Calculated properties

Pd1 Ru3 Si4 in Amm2, using the PdNi3Si4 cell parameters
functional: DFT (r2SCAN)
average DOS within approximately ±0.2 eV of the Fermi level: 0.613 states/eV per atom